Calculated properties

compound & case & functional & remark & result \\
\hline
2H-MoS$_2$ & chlorine-titanium pair (Cl$_{S}$–Ti$_{Mo}$), 2H polytype, at the measured lattice, charge -1, atom: Mo with 5 S at 2.38 to 2.40 Å and 1 Cl at 2.47 Å, 2.5 Å from the defect & HSE06 ΔSCF on r²SCAN geometries & such values missed their lab check, which had only other elements & Mo 3d binding energy shift with respect to the pristine bulk -0.42 eV \\
Mo(110)/a-Al$_2$O$_3$/Mo(110) stack with 6.2 extra O atoms per nm² & Mo atom (bonded to 1 O at 2.08 Å, 1 H at 2.13 Å and 6 Mo at 2.58 to 3.20 Å; bonded to the added H; in the electrode's outer plane) at H on O's site (1.0 Å outside the electrode's outer plane) in a stack & r²SCAN ΔSCF & atoms' shifts narrowly missed their lab check; one small model of the interface; the stack has a lower, rebuilt form & ΔE$_B$(Mo 3d) relative to the same atom in the defect-free system -0.21 eV \\